- KLiTa2O6 (R32): GGA-PBEsol mass density 6.973 g/cc, average distance from each atom to its closest neighbor 2.074 Å, cell length a 5.497 Å, lattice constant c 13.76 Å, ⟨d⟩ from the Ta site to its 6 NNs 1.987 Å
- MgSnN2 (R-3m): GGA-PBE mass density 4.478 g/cc, average distance from each atom to its closest neighbor 2.013 Å, cell length a 3.527 Å, lattice constant c 17.66 Å, ⟨d⟩ from the Sn site to its 2 NNs 1.926 Å
- Si5C3 (#215), biaxial ε∥ = -1.5%, (001) plane: GGA-PBE mass density 2.931 g/cc, average distance from each atom to its closest neighbor 1.986 Å, minimum distance from C to its nearest neighbors 1.957 Å, longest C bond length in the first coordination shell 1.964 Å, εzz (z normal to the (001) plane) 1.094 %
- titanium (#229): GGA-PBE mass density 4.620 g/cc, average distance from each atom to its closest neighbor 2.817 Å, cell length a 3.253 Å, ⟨d⟩ from the Ti site to its 8 NNs 2.817 Å; vs experiment: density = 4.31 g/cm³ (β, cubic), a = 3.33 Å (β (bcc), high-temperature phase)